Simulation summary

## hexagonal TaS2(0001) on hexagonal CdS(10-10)
r²SCAN+rVV10 results
remark: this method failed a lab check: work of separation
work of separation: 0.303 J/m²

## cubic FeNi3(110) on cubic RbMnF3(110)
r²SCAN+rVV10 results
remark: this method failed a lab check: work of separation
work of separation: 0.944 J/m²